Calculated properties

Calculations on a •N≡Ga3 dangling bond with an added H, near the interface of Si3N4 on polar-face GaN (1.0 Å into the GaN from interface 2, the N face, (000-1), of GaN against Si3N4) with r2SCAN (remark: one site in one model; this method missed its lab check) yield a N-H bond distance, charge state 0 of 1.009 Å, an ωe of the N-H stretch, charge state 0 of 3552 cm^-1, an anharmonic N–H stretching frequency, charge state 0 of 3396 cm^-1, a harmonic ν̃(N–D) for defect charge 0 of 2595 cm^-1 and a N-D local vibrational mode (LVM) frequency with anharmonic correction, charge state 0 of 2511 cm^-1.